First-principles data

crystal & symmetry & method & electron-phonon resistivity at 300 K [micro-ohm cm] \\
\hline
PdRuZr$_4$ & P4/mmm & r2SCAN meta-GGA & 32.7 \\